First-principles data

According to BEEF-vdW on rescaled rev-vdW-DF2 geometries, inward diffusion of O at the Ru/Si-terminated CsCl-type RuSi(110) surface (θ_O = 1.4 atoms/nm², lowest surface minimum → lowest subsurface minimum ≤ 2.15 Å deep) (remark: not checked against measurements) has an overall activation energy (no ZPE) of 3.43 eV. At the optB88-vdW//rev-vdW-DF2 level, the reaction MoCp(CO)2(NO)(g) + 1/4 CH3CH(CH3)OH(g) → Mo(s) + 1/4 CH3C(CH3)O(g) + 11/8 CH2CHCCH(g) + 3/2 CO2(g) + 1/2 N2(g) (remark: this method missed its lab check, putting depositions too far uphill) shows an electronic contribution to the reaction energy of 1.68 eV, a ΔG_rxn (200 °C, each gas at 1 bar) of -0.29 eV, a ΔG_rxn (300 °C, each gas at 1 bar) of -0.66 eV and a ΔG_rxn (400 °C, each gas at 1 bar) of -1.04 eV. At the DFT (PBEsol) level, SrTiO3 (perovskite, 8 f.u. cell, 1 La in place of Sr, 1 Al in place of Ti) (single-domain crystal at 0 K modeled by one zero-stress SQS, strain held fixed, space group P1, pseudocubic lattice constants a ≤ b ≤ c) (remark: the same calculation in r2SCAN+rVV10 missed its lab check; the cell is polar, so this may be a frozen ferroelectric's response; omits the quantum motion that keeps real SrTiO3 non-polar) shows a dielectric constant along a between fields of ±1 MV/cm of 154, a change in a-axis polarization from 0 to 1 MV/cm for the field polarity with the smaller response of 12.65 μC/cm², a stored energy density at 1 MV/cm along a (stiffer field polarity) of 4.93 J/cm³, a P_ind at 1 MV/cm along the more polarizable of +a and −a of 14.47 μC/cm² and a dielectric energy density under 1 MV/cm applied in the more polarizable sense along a of 5.27 J/cm³. According to PBEsol ΔSCF on r2SCAN+rVV10 geometries, a C atom (in CH3O3S; bonded to 3 H and S) of the adsorbed product of the step OH* + MeSO3H → O3SMe* + H2O on hydroxylated monoclinic ZrO2(-111) surface (4.5 bridging OH/nm²) (adsorbate coverage of 0.75 per nm²) (remark: not checked against measurements; the product may have lower forms) has a C 1s XPS chemical shift vs. gas-phase CH3SO3H (C bonded to 3 H and S) of -1.07 eV.